DFT results

Calculations on In6As2SbP3 [Cm] with PBE (remark: doubtful: the cell and its end members may not have kept one structure) yield a ΔH_mix relative to In3AsSb2 (Cmc21) and In3AsP2 (Cmc21) of 30.39 meV atom⁻¹.